Computed values

Crystal & Symmetry & System & Method & Remark & Result \\
\hline
3C-carborundum & F-43m & vanadium incorporated on the Si sublattice & the study of a defect in HSE06 (with r²SCAN's lattice and size correction) & - & HSE06 donor charge transition level below the conduction band minimum 1.07 eV; defect acceptor ionization energy E$_{A}$ − E$_{V}$ calculated with HSE06 2.12 eV; distance of the deepest charge transition level from the closer band edge, calculated with HSE06 1.07 eV \\
scheelite-type scandium orthovanadate & - & Cu interstitial (Cu$_\text{i}$) & the study of a defect in HSE06 (with r²SCAN's lattice and size correction) & - & HSE06 donor charge transition level below the conduction band minimum 1.35 eV; distance of the deepest charge transition level from the closer band edge, calculated with HSE06 1.88 eV \\
InSiTe3 & P-31m & Se on In's site & the study of a defect in HSE06 (with r²SCAN+rVV10's lattice and size correction) & - & HSE06 donor charge transition level below the conduction band minimum 0.35 eV; defect acceptor ionization energy E$_{A}$ − E$_{V}$ calculated with HSE06 0.75 eV; distance of the deepest charge transition level from the closer band edge, calculated with HSE06 0.35 eV \\
In$_{2}$SnO$_{5}$ & Pnma & Sb incorporated on the Sn sublattice (Sb$_\text{Sn}$) & a hydrogen-like model (on r²SCAN's band mass) & a hydrogen-like estimate & HSE06 donor charge transition level below the conduction band minimum 0.01 eV; distance of the deepest charge transition level from the closer band edge, calculated with HSE06 0.01 eV \\
ferroelectric orthorhombic zirconium(IV) oxide & - & Ti incorporated on the Zr sublattice (Ti$_\text{Zr}$) & the study of a defect in HSE06 (with r²SCAN's lattice and size correction) & - & HSE06 donor charge transition level below the conduction band minimum 4.48 eV; defect acceptor ionization energy E$_{A}$ − E$_{V}$ calculated with HSE06 3.66 eV; distance of the deepest charge transition level from the closer band edge, calculated with HSE06 1.84 eV \\
rock-salt CaO & Fm-3m & Ti on Ca's site & the study of a defect in HSE06 (with r²SCAN's lattice and size correction) & - & HSE06 donor charge transition level below the conduction band minimum 1.03 eV; defect acceptor ionization energy E$_{A}$ − E$_{V}$ calculated with HSE06 5.16 eV; distance of the deepest charge transition level from the closer band edge, calculated with HSE06 2.21 eV \\
ScGa$_{7}$N$_{8}$ & Cm & vanadium incorporated on the Sc sublattice & the study of a defect in HSE06 (with r²SCAN's lattice and size correction) & - & HSE06 donor charge transition level below the conduction band minimum 1.33 eV; distance of the deepest charge transition level from the closer band edge, calculated with HSE06 1.33 eV \\
Sr$_{7}$W$_{4}$O$_{19}$ & C2/m & Rh incorporated on the Sr sublattice (Rh$_\text{Sr}$) & the study of a defect in HSE06 (with r²SCAN's lattice and size correction) & - & HSE06 donor charge transition level below the conduction band minimum 1.85 eV; defect acceptor ionization energy E$_{A}$ − E$_{V}$ calculated with HSE06 2.72 eV; distance of the deepest charge transition level from the closer band edge, calculated with HSE06 1.85 eV \\
BeZnSi2P4 & I-4 & interstitial Se & the study of a defect in HSE06 (with r²SCAN's lattice and size correction) & - & HSE06 donor charge transition level below the conduction band minimum 1.49 eV; distance of the deepest charge transition level from the closer band edge, calculated with HSE06 0.47 eV \\
I-copper(I) tetrathiomolybdate & - & antisite Cu on the Mo sublattice (Cu$_\text{Mo}$) & the study of a defect in HSE06 (in r²SCAN+rVV10's lattice) & - & HSE06 donor charge transition level below the conduction band minimum 1.78 eV; defect acceptor ionization energy E$_{A}$ − E$_{V}$ calculated with HSE06 1.22 eV; distance of the deepest charge transition level from the closer band edge, calculated with HSE06 0.77 eV \\
HfZr$_{3}$O$_{8}$ & P1 & Se incorporated on the Zr sublattice (Se$_\text{Zr}$) & the study of a defect in HSE06 (on r²SCAN's structures) & - & HSE06 donor charge transition level below the conduction band minimum 4.17 eV; defect acceptor ionization energy E$_{A}$ − E$_{V}$ calculated with HSE06 3.55 eV; distance of the deepest charge transition level from the closer band edge, calculated with HSE06 1.99 eV \\
pseudobrookite-type dialuminium titanium pentaoxide & - & P interstitial (P$_\text{i}$) & the study of a defect in HSE06 (with r²SCAN's lattice and size correction) & - & HSE06 donor charge transition level below the conduction band minimum 0.91 eV; distance of the deepest charge transition level from the closer band edge, calculated with HSE06 2.22 eV \\
beta-trisilicon tetranitride & P6$_{3}$/m & Se incorporated on the N sublattice (Se$_\text{N}$) & the study of a defect in HSE06 (with r²SCAN's lattice and size correction) & - & HSE06 donor charge transition level below the conduction band minimum 2.01 eV; defect acceptor ionization energy E$_{A}$ − E$_{V}$ calculated with HSE06 3.76 eV; distance of the deepest charge transition level from the closer band edge, calculated with HSE06 2.01 eV \\
Ti3Sn2O10 & Cmm2 & Ta on Sn's site & the study of a defect in HSE06 (with r²SCAN's lattice and size correction) & - & HSE06 donor charge transition level below the conduction band minimum 0.36 eV; distance of the deepest charge transition level from the closer band edge, calculated with HSE06 0.36 eV \\
Bi4Sb2S9 & C2/c & Sn on Bi's site & the study of a defect in HSE06 (with r²SCAN+rVV10's lattice and size correction) & - & HSE06 donor charge transition level below the conduction band minimum 1.10 eV; defect acceptor ionization energy E$_{A}$ − E$_{V}$ calculated with HSE06 0.89 eV; distance of the deepest charge transition level from the closer band edge, calculated with HSE06 0.89 eV \\
4H-germanium & - & As on a lattice site (As$_\text{Ge}$) & a hydrogen-like model (on r²SCAN's band mass) & a hydrogen-like estimate & HSE06 donor charge transition level below the conduction band minimum 0.01 eV; distance of the deepest charge transition level from the closer band edge, calculated with HSE06 0.01 eV \\
HfZrO$_{4}$ (hafnium zirconate) & P-1 & As incorporated on the Hf sublattice (As$_\text{Hf}$) & the study of a defect in HSE06 (with r²SCAN's lattice and size correction) & - & HSE06 donor charge transition level below the conduction band minimum 3.13 eV; defect acceptor ionization energy E$_{A}$ − E$_{V}$ calculated with HSE06 2.30 eV; distance of the deepest charge transition level from the closer band edge, calculated with HSE06 2.30 eV \\
β-mercury(II) sulfide & - & vacant Hg site (Va$_\text{Hg}$) & a hydrogen-like model (on r²SCAN+rVV10's band mass) & a hydrogen-like estimate & HSE06 donor charge transition level below the conduction band minimum 0.00 eV; distance of the deepest charge transition level from the closer band edge, calculated with HSE06 0.01 eV \\
Be2Ge2As3P & C2 & Bi on Be's site & a hydrogen-like model (on r²SCAN's band mass) & a hydrogen-like estimate & HSE06 donor charge transition level below the conduction band minimum 0.04 eV \\
Ag$_{2}$BeSiS$_{4}$ & I-4 & Ni interstitial (Ni$_\text{i}$) & the study of a defect in HSE06 (with r²SCAN's lattice and size correction) & - & HSE06 donor charge transition level below the conduction band minimum 1.74 eV; distance of the deepest charge transition level from the closer band edge, calculated with HSE06 1.66 eV \\
Pb8Zr5Ti3O24 & Pm & interstitial N & the study of a defect in HSE06 (in r²SCAN's lattice) & - & HSE06 donor charge transition level below the conduction band minimum 2.16 eV; defect acceptor ionization energy E$_{A}$ − E$_{V}$ calculated with HSE06 1.80 eV; distance of the deepest charge transition level from the closer band edge, calculated with HSE06 1.80 eV \\
NdAsO$_{4}$ (neodymium orthoarsenate) & P2$_{1}$/c & Sb incorporated on the As sublattice (Sb$_\text{As}$) & the study of a defect in HSE06 (with r²SCAN's lattice and size correction) & 4f levels left out & HSE06 donor charge transition level below the conduction band minimum 5.58 eV; defect acceptor ionization energy E$_{A}$ − E$_{V}$ calculated with HSE06 4.29 eV \\
In3AlAs4 & P-43m & Ge on Al's site & a hydrogen-like model (on r²SCAN+rVV10's band mass) & a hydrogen-like estimate & HSE06 donor charge transition level below the conduction band minimum 0.01 eV; distance of the deepest charge transition level from the closer band edge, calculated with HSE06 0.01 eV \\
MgHg$_{4}$Se$_{5}$ & I-4m2 & H interstitial (H$_\text{i}$) & a hydrogen-like model (on r²SCAN+rVV10's band mass) & a hydrogen-like estimate & HSE06 donor charge transition level below the conduction band minimum 0.00 eV; distance of the deepest charge transition level from the closer band edge, calculated with HSE06 0.00 eV \\